Simulation summary

[r2SCAN+D3(BJ)] Mo2S3Se (P21/m), P substituting for S (site 3 of 3), 8.33% P: a = 5.567 Å, length of lattice vector b = 3.217 Å, lattice parameter c = 12.33 Å, average distance from the impurity site to the 3 nearest atoms = 2.405 Å, relative change in volume per atom = -0.812 %
[PBEsol] B2NP (P3m1): a = 2.876 Å, lattice parameter c = 4.853 Å, crystallographic density Dx = 3.183 g/cc, avg. NN distance rNN = 1.689 Å, minimum distance between any two atoms = 1.590 Å
[PBE] MgCu2 (Fd-3m), Ni substituting for Cu, 1 in 16: a = 7.036 Å, average distance from the impurity site to the 6 nearest atoms = 2.479 Å, relative change in volume per atom = -0.495 %
[PBE] ZrTiN (Cmmm, no. 65), substitutional Se impurity at the N site (Se_{N}) (next to 4 Ti and 2 Zr), 1 out of 8: a = 7.124 Å, length of lattice vector b = 7.838 Å, lattice parameter c = 3.247 Å, average distance from the impurity site to the 6 nearest atoms = 2.443 Å, relative change in volume per atom = 5.726 %